According to HSE, cubic MgPtCuGa in F-43m, no. 216 has a bulk modulus of 127 GPa.

At the r²SCAN level, Cs2MoOBr5 in I4mm (+1.5% biaxial strain in the (001) plane) shows a maximum site-projected spin moment of 0.477 μ_B, a strain energy E_s of 0.698 meV atom⁻¹ and a direction-averaged in-plane stress σ_ip (positive for tension) of 0.207 GPa.

According to r²SCAN, tetragonal MnFe2ZnN in P4/mmm, no. 123 has a lattice parameter a of 3.770 Å, a c-axis length of 4.017 Å, a mass density of 7.154 g cm⁻³, a ⟨d_NN⟩ of 2.066 Å, a minimum first-shell distance around N of 1.885 Å and a longest center-to-vertex distance in the N coordination polyhedron of 2.009 Å.

At the PET-MAD-S 1.6 (machine-learned potential) level, PbZn3Hg2S5Se in Cm shows a softest optical mode frequency at q = 0 (negative if unstable) of 12.87 cm^-1.